HfPr₃Sb₅ (space group P6₃/mcm, #193)
functional: hybrid DFT (HSE06)
remark: 4f levels left out
calculated VBM–CBM gap: 0.00 eV